Compound; Symmetry; Case; Method; Remark; me* [m_e]
strontium tin manganese oxide Sr2SnMnO6; P-3m1; -; rVV10+U; not the ground state; 1.37
SnGeSi2O8; Imm2; at 5 GPa; PBEsol; -; 0.32
scandium hafnium tantalum oxide ScHf2TaO8; I-4; -; SCAN; -; 1.74
HfZrO4 (HZO); Pc; +2.25% biaxial strain in the (010) plane; GLLB-SC; -; 2.19
gallium aluminum phosphide Ga2AlP3; P3m1; +1.2% shear strain between [11-20] and [1-100]; PBE; doubtful; 0.39
AgCoOS; R3m; -; PBE; doubtful: the gap is so narrow that the bands may be inverted; 0.34
barium strontium titanium oxide Ba2SrTi3O9; Cm; -1% biaxial strain in the (001) plane; PBE; -; 1.06
KF; Fm-3m; -; revPBE+D3(BJ); -; 0.56
BiCl3; -; sheet, -1.6% uniaxial strain in its plane, at right angles to a shortest lattice vector; revPBE; -; 0.82
LiInO2; I41/amd; -1.5% biaxial strain in the (001) plane; PBEsol+D3(BJ); -; 0.29
alpha-gallium orthoarsenate; -; +1% biaxial strain in the (0001) plane; PBE; -; 0.45
ZnMgPI; P3m1; at 2 GPa; PBE; -; 0.20
Ga2SeS; P-6m2; -; LDA; -; 0.15
Ga3InTeSe3; P3m1; -; r2SCAN+D4; -; 0.12
1T-hafnium diselenide; P-3m1; +1.5% biaxial strain in the (0001) plane; rev-vdW-DF2; -; 0.50
ScInN2; R-3m; -; LDA; -; 0.70
lead tin titanium oxide PbSnTi2O6; P4/mmm; -; r2SCAN; doubtful; 0.71
aluminum scandium oxide AlScO3; P3m1; -; PBE; -; 0.45
sodium cesium hydride NaCs3H4; Pmmm; -; LDA; -; 0.40
PbSnSi2O8; Imm2; at 5 GPa; revPBE; -; 0.24
Si3Ge5; P-43m; -; r2SCAN; -; 0.12
Cs2ZrF6 (cesium hexafluorozirconate); P-3m1; -; GLLB-SC; -; 3.09
MgPb2Se2Te; P-3m1; -; vdW-DF-C09; -; 0.22
Ge2Bi2Te5; R3m; +2.25% biaxial strain in the (0001) plane, other dimensions held; rev-vdW-DF2; doubtful: the gap is so narrow that the bands may be inverted; 1.19